Formula, Symmetry, System, Method, Remark, Result
KHTeOF4, "P2_1, monoclinic", "V_F (q = 0) (site 3 of 4), periodic cell with 32 atoms", r²SCAN, -, total spin moment m_s of the cell 1 μB
GaAl6PAs6, "R3m, rhombohedral", "P_i (q = 0), periodic cell with 42 atoms", PBEsol+D3(BJ), "doubtful: the moment doesn't fit the electron count, so bands are partly filled on this k-mesh", total spin moment m_s of the cell 0.625 μB; highest spin magnetic moment among all atomic sites 0.258 μB
Sc5CuS8, "F-43m, cubic", "V_Sc (q = 0) (6-fold site), periodic cell with 28 atoms", r2SCAN+D3(BJ), "doubtful: the moment doesn't fit the electron count, so bands are partly filled on this k-mesh", total spin moment m_s of the cell 2.667 μB; highest spin magnetic moment among all atomic sites 0.347 μB
monoclinic ZnWO4, -, "Si_W, 1 of 4 replaced", HLE16, -, total spin moment m_s of the cell 2.002 μB; highest spin magnetic moment among all atomic sites 0.778 μB
Cd2SnO4, Pbam, "Rh substituting for Cd, 1 in 8", r2SCAN+D3(BJ)-ATM, -, total spin moment m_s of the cell 3 μB; highest spin magnetic moment among all atomic sites 2.208 μB
MgBiO3, R3, "Li substituting for Mg (site 1 of 2), 1 in 8", GGA-PBEsol, "doubtful: the moment doesn't fit the electron count, so bands are partly filled on this k-mesh", total spin moment m_s of the cell 0.507 μB; highest spin magnetic moment among all atomic sites 0.038 μB
Mo3RuN4, "P-6m2, hexagonal", "Mn_Mo (site 4 of 4), 5.56% Mn-doped", GGA-PBEsol, doubtful, total spin moment m_s of the cell 2.673 μB
2H beta-GaSe, -, "Fe_Se, 1 of 16 replaced", r2SCAN+rVV10, "doubtful: the moment doesn't fit the electron count, so bands are partly filled on this k-mesh", total spin moment m_s of the cell 3.128 μB; highest spin magnetic moment among all atomic sites 3.141 μB
In6AlP7, C2, "Pb substituting for In (site 3 of 3), 1 in 12", TASK, -, total spin moment m_s of the cell 1 μB; highest spin magnetic moment among all atomic sites 0.119 μB
ICl, "Cmcm, orthorhombic", "Se_I, 1 of 16 replaced", optPBE-vdW, -, total spin moment m_s of the cell 0.999 μB; highest spin magnetic moment among all atomic sites 0.481 μB
CrN2, P63/mmc, "neutral Cr vacancy, 54-atom cell", r²SCAN, -, total spin moment m_s of the cell 0.000 μB; highest spin magnetic moment among all atomic sites 0.554 μB
YGaO3, C2/c, "N substituting for O (site 1 of 3), 1 in 24", r²SCAN, -, total spin moment m_s of the cell 1 μB; highest spin magnetic moment among all atomic sites 0.654 μB